Computed values

Q: What does r2SCAN give for tetragonal HfNb2Mo (P4/mmm)?
A: The nearest-neighbour Nb–Mo distance is 2.77 Å and the nearest-neighbour Hf–Nb distance is 3.00 Å.